Relaxed structures from a DFT study of Zr on Ga's site next to a vacancy of Ga in Ga2O3 (C2/m)

They can include metastable forms and reference structures, such as a clean host or a free molecule. Learned potentials proposed many of the starting structures, and made any amorphous part.

A periodic cell (Ga66O102Zr, charge -2), relaxed in r2SCAN:
169
Lattice="-3.3555 -4.5596 -11.2827 -1.3864 -12.1589 5.6413 -10.8701 6.0794 -5.6413" pbc="T T T"
Ga -13.559 1.509 -15.264
O -13.084 -4.546 -13.526
O -13.092 -1.504 -13.509
O -13.089 1.508 -13.488
Ga -10.176 -3.013 -12.954
Ga -10.18 0.05 -12.936
O -9.199 -4.526 -12.644
O -9.204 -1.486 -12.649
Ga -13.432 -6.084 -12.399
Ga -13.442 -3.022 -12.373
Ga -13.423 0.004 -12.321
O -11.573 -6.075 -11.734
O -11.553 -3.013 -11.685
O -5.369 -4.499 -11.62
O -11.521 0.001 -11.64
O -13.626 -7.618 -10.987
O -7.383 -6.075 -11.027
O -13.626 -4.538 -10.989
O -7.455 -3.028 -10.904
O -13.584 -1.509 -10.934
Ga -11.778 -7.641 -10.338
Ga -11.77 -4.514 -10.35
Ga -11.702 -10.628 -10.208
Ga -5.678 -6.073 -10.21
Ga -5.562 -3.043 -10.234
Ga -11.685 -1.523 -10.227
Ga -11.678 1.53 -10.248
O -9.783 -10.587 -9.882
O -9.903 -7.613 -9.861
O -3.705 -6.073 -9.912
O -9.9 -4.553 -9.869
O -9.774 -1.576 -9.895
O -9.764 1.486 -9.916
Ga -8.783 -9.026 -9.597
Ga -8.782 -3.14 -9.605
Ga -8.789 -0.05 -9.628
O -12.082 -6.075 -9.214
O -12.049 -12.148 -9.064
O -12.119 -9.117 -9.08
O -5.9 -7.619 -9.07
O -5.908 -4.539 -9.054
O -12.115 -3.035 -9.092
O -5.88 -1.508 -9.077
O -12.033 -0.002 -9.08
O -12.008 3.04 -9.1
Zr -10.177 -6.079 -8.462
O -8.306 -0.011 -7.859
O -8.322 -12.157 -7.843
O -8.24 -9.124 -7.831
O -8.236 -3.042 -7.843
O -8.273 -6.084 -7.709
Ga -5.461 -10.646 -7.318
Ga -11.573 -9.018 -7.318
Ga -5.459 -7.598 -7.303
Ga -5.444 -4.555 -7.293
Ga -11.573 -3.133 -7.326
Ga -5.41 -1.509 -7.3
Ga -11.56 -0.043 -7.305
Ga -11.574 3.01 -7.321
O -4.467 -12.17 -7.05
O -10.455 -7.606 -7.055
O -10.452 -4.547 -7.062
O -10.581 -10.583 -7.028
O -4.473 -9.123 -7.027
O -4.468 -6.083 -6.995
O -4.448 -3.044 -7.014
O -10.573 -1.572 -7.041
O -10.564 1.487 -7.036
O -10.583 4.533 -7.008
Ga -8.677 -13.689 -6.675
Ga -8.67 -10.636 -6.696
Ga -2.536 -3.036 -6.689
Ga -8.654 -1.531 -6.715
Ga -8.66 1.507 -6.696
Ga -8.585 -7.645 -6.573
Ga -8.577 -4.518 -6.585
O -6.779 -13.667 -6.007
O -6.771 -10.65 -5.989
O -12.9 -9.131 -6.019
O -6.758 -1.503 -6.001
O -6.771 1.522 -6.004
O -6.73 -7.621 -5.934
O -12.973 -6.084 -5.896
O -6.729 -4.541 -5.936
O -8.835 -12.16 -5.283
O -2.706 -4.571 -5.274
O -8.796 -3.017 -5.257
O -2.73 -1.58 -5.303
O -8.824 -0.004 -5.3
O -8.842 3.037 -5.278
O -8.802 -9.146 -5.238
O -8.782 -6.084 -5.189
Ga -6.932 -12.163 -4.602
Ga -13.076 -7.553 -4.638
Ga -6.914 -3.015 -4.554
Ga -6.93 0.008 -4.599
Ga -6.953 3.052 -4.586
Ga -6.913 -9.137 -4.55
Ga -6.923 -6.075 -4.524
O -5.037 -15.195 -4.268
O -5.017 -12.155 -4.286
O -5.012 -9.115 -4.255
O -11.156 -7.633 -4.279
O -11.159 -4.566 -4.288
O -5.026 -3.03 -4.255
O -11.154 -1.523 -4.295
O -5.03 0.027 -4.274
O -11.162 1.516 -4.284
O -5.018 -6.068 -4.231
Ga -4.041 -13.683 -3.989
Ga -4.026 -10.64 -3.978
Ga -10.179 -9.146 -3.969
Ga -4.024 -7.592 -3.963
Ga -10.203 -6.099 -4.004
Ga -4.025 -4.54 -3.953
Ga -10.183 -3.052 -4.006
Ga -4.031 -1.499 -4.001
Ga -10.172 0.002 -4.015
Ga -10.214 3.06 -4.003
O -7.263 -10.655 -3.414
O -7.271 -7.613 -3.397
O -7.279 -4.541 -3.401
O -7.268 -1.496 -3.423
O -7.301 1.531 -3.441
O -3.55 -1.509 -2.255
O -3.577 -13.699 -2.228
O -3.585 -10.619 -2.212
O -9.699 -9.13 -2.199
O -3.593 -7.585 -2.187
O -9.732 -6.104 -2.218
O -3.59 -4.536 -2.178
O -9.721 -3.058 -2.239
O -3.605 1.519 -2.182
Ga -6.786 -10.659 -1.638
Ga -6.828 -7.601 -1.625
Ga -6.817 -4.548 -1.634
Ga -6.797 -1.501 -1.636
O -5.78 -12.166 -1.37
O -5.837 -9.116 -1.356
O -11.974 -4.569 -1.385
O -5.841 -3.033 -1.353
O -5.845 -6.076 -1.346
Ga -3.807 -12.166 -1.072
Ga -10.086 -4.584 -1.087
Ga -3.924 -9.12 -1.029
Ga -10.069 -7.607 -1.041
Ga -3.929 -6.057 -1.029
Ga -3.92 -2.975 -1.001
Ga -3.924 -0.047 -1.002
O -2.028 -9.117 -0.378
O -2.031 -6.096 -0.366
O -8.203 -4.582 -0.384
O -2.003 -3.105 -0.365
O -8.176 -7.595 -0.341
O -4.126 -10.574 0.366
O -4.099 -7.583 0.367
O -10.241 -6.096 0.36
O -4.102 -4.561 0.379
Ga -2.21 -10.704 1.002
Ga -2.2 -7.622 1.03
Ga -2.206 -4.559 1.03
O -6.436 -9.087 1.396
Ga -5.425 -10.61 1.68
Ga -5.44 -7.557 1.665
O -2.539 -9.143 2.179
O -2.537 -6.094 2.188
O -2.58 -12.17 2.256
Ga -2.098 -12.18 4.002
Ga -2.104 -9.139 3.954
